Computed values

Within r2SCAN meta-GGA, Sc on Hf's site next to interstitial H in monoclinic HfO2 (space group P21/c) (in its lowest form at each charge) (remark: the pair may not be bound; not checked against measurements) is found to have a P_min (q = -2, E_F at VBM), lowest principal value of the elastic dipole tensor P_ij (P > 0 for expansion) of -1.4 eV, a P_2 (principal elastic dipole components ordered P_1 ≤ P_2 ≤ P_3, positive = expansive), q = -2, E_F = E_VBM of 3.9 eV and an elastic dipole tensor, max. principal value (q = -2, E_F at VBM, > 0 for expansion) of 14.1 eV.
The cadmium–vacancy complex (Cd_Be–V_Be) in wurtzite beryllium oxide (space group #186) (lowest-energy state along the hop path) was studied in DFT (PBEsol) (remark: a rival form or path lies close; not checked against measurements), where its P_min (q = -2, E_F at VBM), lowest principal value of the elastic dipole tensor P_ij (P > 0 for expansion) equals 14.8 eV, its P_2 (principal elastic dipole components ordered P_1 ≤ P_2 ≤ P_3, positive = expansive), q = -2, E_F = E_VBM equals 30.6 eV and its elastic dipole tensor, max. principal value (q = -2, E_F at VBM, > 0 for expansion) equals 32.8 eV.
Within DD-r2SCAN, the fluorine–gallium complex (F_O–Ga_Ge) in argutite (germanium dioxide) (most stable geometry for each charge state) (remark: not checked against measurements) is found to have a minimum principal component of the elastic dipole tensor for q = 0 (positive = expansive) of 2.1 eV, an intermediate eigenvalue of the elastic dipole tensor in charge state 0 (positive for lattice expansion) of 6.9 eV and an elastic dipole tensor, max. principal value (q = 0, > 0 for expansion) of 9.6 eV.
Within DD-r2SCAN, the aluminum–carbon complex (Al_Si–C_Si) in quartz (silica) (space group #154) (most stable geometry for each charge state) (remark: the supercell may bias an open shell's anisotropy; not checked against measurements) is found to have a P_min (q = +1, E_F at VBM), lowest principal value of the elastic dipole tensor P_ij (P > 0 for expansion) of -5.8 eV, a P_2 (principal elastic dipole components ordered P_1 ≤ P_2 ≤ P_3, positive = expansive), q = +1, E_F = E_VBM of -3.8 eV and an elastic dipole tensor, max. principal value (q = +1, E_F at VBM, > 0 for expansion) of 7.8 eV.